Calculated properties

Task: estimate the r2SCAN on HSE06 geometries result for Ga on As's site next to interstitial H in zinc-blende GaAs in F-43m (charge 0, spin 1/2, about Cs symmetry, nucleus: As with 4 Ga at 2.44 to 2.47 Å, 3.95 Å from the atom with the most spin, mean of 2 alike) (remark: rough, as it's sensitive to the k-mesh).
Answer: ⁷⁵As nuclear quadrupole coupling constant -7.19 MHz